formula & space group & case & method & remark & result \\
\hline
tetragonal SrTiO3 & I4/mcm & Cr on Ti's site, net spin 0 μB at charge +2 and 1 μB at charge +1 & r2SCAN + one-dimensional multiphonon theory with HSE06 coupling & the same atoms are lower as another defect; depends on the cell's size; may include a distortion of the host itself; from an extrapolated curve; other routes probably dominate; such values missed their lab check badly, and real capture can be far faster & direct multiphonon electron capture cross-section at room temperature, charge state +2 5.6e-21 cm² \\
amorphous indium gallium zinc oxide with an atomic ratio of In:Ga:Zn = 4:1:1 & - & O atom (neighbours In at 2.08 Å (which has 6 O), In at 2.08 Å (6 O), In at 2.13 Å (5 O)), defect-free, quenched sample 5, 1 eV broadening, energy scale calibrated to ZnO's measured peak & LAK with a full core hole on r2SCAN geometries & not checked against measurements; a learned potential made the glass & σ_peak (O K-edge absorption, 1st of 2 peaks) 1.05 Mb; σ_peak (O K-edge, 2nd of 2 peaks) 0.78 Mb \\
gas-phase reaction MoH3Cl + H2 → MoH4 + HCl & - & - & transition-state theory with Eckart tunneling on PBE0-D3(BJ)//ωB97X-D3(BJ) & the same calculation in ωB97M-V missed its lab check on rates & common logarithm of the high-pressure limiting rate coefficient in cm³ molecule⁻¹ s⁻¹ at 100 °C -29.4; common logarithm of the high-pressure limiting rate coefficient in cm³ molecule⁻¹ s⁻¹ at 200 °C -25.2; common logarithm of the high-pressure limiting rate coefficient in cm³ molecule⁻¹ s⁻¹ at 300 °C -22.5; common logarithm of the high-pressure limiting rate coefficient in cm³ molecule⁻¹ s⁻¹ at 400 °C -20.6 \\
gaseous Cr(CO)4(PF3) & - & name: tetracarbonyl(trifluorophosphine)chromium & B2GP-PLYP-D3(BJ)//ωB97X-D3(BJ) & not checked against measurements; spin-contaminated & electron affinity (vertical) 1.36 eV; AEA 2.36 eV; vertical electron detachment energy of the anion 2.73 eV \\
Al & Fm-3m & pair of substitutional cobalt (replacing aluminum) and interstitial oxygen atoms, 108-site supercell & PBEsol on rescaled r2SCAN geometries & not checked against measurements; too high if the lone guest has a lower state with a moment; may not be converged with the k-mesh & E_bind for the most energetically favourable geometry found (positive if bound) 0.027 eV \\
β-Ga2O3 & - & Al–Zn complex (AlGa–ZnGa), charge 0, spin 1/2, on the Ga site with 4 O at a mean 1.84 Å and the Ga site with 6 O at a mean 2.00 Å, about C1 symmetry, nucleus: O with 1 Ga at 1.91 Å, 1 Al at 1.96 Å and 1 Zn at 2.03 Å, with the most spin & HSE & - & ¹⁷O principal hyperfine coupling constant (smallest in magnitude) 49.2 MHz; oxygen-17 hyperfine interaction tensor eigenvalue with the middle absolute value 49.9 MHz; ¹⁷O HFC principal value Aii (greatest in magnitude) -292 MHz; core correction A1c to the ¹⁷O Fermi-contact hyperfine coupling 97.7 MHz \\
PtF2* → PtF* + F* on Pt(111) & - & - & rev-vdW-DF2 & this method puts whole depositions too far uphill & surface reaction energy ΔE, each adsorbate in its own cell -0.01 eV \\
first reaction intermediate formed when H3PO4 breaks the Ga-P bond of Ga(OH)2(H2O)-PH2 (a model cluster for GaP) in water & - & 4 further explicit waters, etchant at 1 mol/L, a path on which the metal first binds the new group; at this point: with the bond whole and a new group other than water on the metal & ωB97M-V/SMD//B3LYP-D4 & - & WBI(Ga–P_leaving) 0.97; IAO-derived charge of the gallium center 1.10 e; leaving P atom charge (IAO) -0.20 e \\
elementary step AlH2I* → AlH2* + I* on D0₂₃-type ZrAl3(110) with Al termination & - & - & rev-vdW-DF2 & - & aluminum-iodine distance in the activated complex (bond being broken) 3.11 angstrom; absolute value of the transition-state imaginary frequency, frozen slab 31 cm⁻¹; net atomic Bader charges summed over the adsorbate in the transition state -1.14 e; zero-point vibrational energy correction to the forward reaction barrier -0.03 eV \\
MoSi2 & I4/mmm & interstitial H (H_i) diffusion & RPBE on rescaled r2SCAN geometries & not checked against measurements & migration energy Em within the (001) plane excluding ZPE 0.36 eV; ZPE-corrected (001) in-plane migration barrier (ZPE from r2SCAN) 0.36 eV \\
gaseous CS2 & - & name: carbon disulfide & G0W0@ωB97X-D3(BJ)//ωB97X-D3(BJ) & not checked against measurements & binding energy of the occupied level numbered 5 from the HOMO, degenerate sets counted once 23.6 eV; binding energy of the occupied level numbered 6 from the HOMO, degenerate sets counted once 26.4 eV \\
Fe at the coincidence interface of Cu(111) with Ru(0001) & - & one solute atom per 0.72 nm², matched at 13:12 surface cells, rotated by 16.1°, Ru strained by -2.7% and -2.7% & RPBE & not checked against measurements; an idealized interface, with no sites tried inside the Ru & minimum segregation energy over all sites, relative to a substitutional site in bulk Cu (negative if bound) -0.42 eV \\
bare C54-TiSi2(001) & - & Cl atom (bonded to Ti of the surface; one of 3 alike) of reacted GaCl3 (split into Ga (on Si) and 3 × Cl (on Ti)), coverage 0.64 per nm² & RPBE ΔSCF on r2SCAN+rVV10 geometries & its lab check passed, but had no case like this; the thin slab distorts; the surface is metastable, as it has a lower form; other products may be lower & Cl 2p3/2 BE (vs. EF, one-point calibration to experiment) 198.34 eV \\
Zn2SnO4 (P4122) with 6.25% of the Zn sites occupied by In (1.5×10²¹ cm⁻³) & - & periodic array of neutral dopants, site beside 6 O, at the undoped r2SCAN lattice, site symmetry 2, no spin-orbit coupling & r²SCAN & the same calculation in HSE06 missed its lab check; another form is close in energy, and other methods may prefer it & theoretical energy gap change of the dopant-free host with an equal number of excess electrons in a homogeneous neutralizing background -0.021 eV; absorption-edge upshift ΔE (undoped host + jellium, same electron concentration n) 1.362 eV; electron effective mass from the plasma frequency (undoped host in jellium, same n) 0.469 m_0; unscreened ħω_p (undoped host, same electron count, jellium background) 2.13 eV \\
reaction Ti(CH3CH(CH3)O)4(g) + 5 AlH(CH3)2(g) → TiAl(s) + 4 Al(CH3CH(CH3)O)(CH3)2(g) + 3/2 H2(g) + 2 CH4(g) & - & - & r2SCAN+rVV10//rev-vdW-DF2 & this method missed its lab check, putting depositions too far uphill & electronic contribution to the reaction energy -3.87 eV; Gibbs free energy of reaction at 200 °C and 1 bar partial pressure of each gas -4.02 eV; Gibbs free energy of reaction at 300 °C and 1 bar partial pressure of each gas -4.11 eV; Gibbs free energy of reaction at 400 °C and 1 bar partial pressure of each gas -4.19 eV \\
Si2Cl6 adsorbed on Si-terminated PtSi(011) (axes b < a < c) precovered with 3.8 CH3 per nm² & - & 1.58 nm² cell & r2SCAN+rVV10//rev-vdW-DF2 & the same calculation in rev-vdW-DF2 missed its lab check on clean surfaces & E_ads (negative if bound) -0.63 eV; change in adsorption energy relative to the clean surface (positive = weaker binding) -0.07 eV \\
non-crystalline In2O3 & - & O atom (bonded to 3 In; 3.59 Å from the defect) at an O vacancy holding one H (charge +1; as H on metal; the missing O was bonded to 4 In; nearest metals In at 2.2 Å, In at 2.3 Å, In at 2.3 Å, In at 2.6 Å and In at 3.9 Å) & r²SCAN & such values missed their lab check; a learned potential made the glass & ¹⁷O C_Q 3.92 MHz; asymmetry parameter η of the electric field gradient tensor 0.77 \\
GaN & - & Fe–vacancy complex (FeGa–VN), net spin 4 μB at charge +2 and 5 μB at charge +1 & r²SCAN & from an extrapolated curve; such values missed their lab check & relaxation energy in charge state +2, from the equilibrium geometry of charge state +1 0.74 eV; HR factor, q = +2, starting at the q = +1 geometry 39 \\
Si36F8O68 model of FSG (SiOF) containing 7 atom % F & - & reaction Si-O + H2S → Si-SH + H-O of one molecule with one Si-O bond, at one 1.62 Å bond picked for a low transition state, with the attacked Si bonded to 1 F and 3 O, and the leaving O to 2 Si at an angle of 122° to the bond & r2SCAN+rVV10 & not checked against measurements; the glass is a bond-switching model & reactant complex energy with respect to the isolated molecule and the empty glass -0.04 eV \\
bare (100)-oriented MgO surface & - & ordered monolayer of the carboxylic acid C11H5F17O2 (R-COOH → RCOO* + H*, R = 1H,1H,2H,2H-perfluorodecyl, H* on a surface anion), 2.84 molecules per nm², 1 per cell & r2SCAN+rVV10 on rev-vdW-DF2 geometries & this kind of calculation missed its lab check; such changes were mostly too negative & ΔΦ (vacuum level shift, no band bending) 2.18 eV \\
the gas-phase silylation Ti(CH3)2Cp2 + SiH4 → Ti(SiH3)(CH3)Cp2 + CH4 & - & - & PW6B95-D3(BJ)//ωB97X-D3(BJ) & not checked against measurements & ΔH‡ (298 K, singlet path, vs. separated reactants) 97.3 kJ/mol \\
gaseous CFClI2 & - & name: chlorofluorodiiodomethane & binary-encounter-Bethe (BEB) theory on G0W0 levels//ωB97X-D3(BJ) & not checked against measurements & electron-impact TICS at 10 eV 0.0519 Å²; electron-impact TICS at 12 eV 1.29 Å²; electron-impact TICS at 15 eV 3.89 Å²; electron-impact TICS at 20 eV 7.68 Å²; electron-impact TICS at 30 eV 12.6 Å²; electron-impact TICS at 50 eV 16.0 Å² \\
GaAs & F-43m & substitutional N on the As site at the Ga core of the Lomer edge dislocation, Burgers vector 1/2⟨110⟩, line along ⟨110⟩, glide plane (001), core structure: 5/7 ring, one defect per 16.0 Å of line & r²SCAN & the crystal between the cell's cores is strongly sheared & nearest-neighbour distance of N in the bulk, charge state 0 2.07 angstrom; net charge on the nitrogen atom from Löwdin population analysis, for the bulk defect with total charge 0 -0.71 e; bulk defect relaxation volume (q = 0) -29.3 Å3 \\
ZrO2(-111) (monoclinic, hydroxylated, bridging OH at 4.5 nm⁻²) & - & surface O atom (bonded to 3 Zr, and to Si of the adsorbate; 1.1 Å below the adsorbate-free surface's top heavy atom) beside intact adsorbed SiH2(NHtBu)2, coverage 0.75 per nm² & HSE06 ΔSCF on r2SCAN+rVV10 geometries & its lab check passed, but had no case like this; a bond of the surface opens & O 1s core-level binding energy (CLBE, from the surface's pre-adsorption vacuum level, aligned to one measured peak) 535.29 eV; O 1s binding energy shift relative to the substrate peak 0.66 eV \\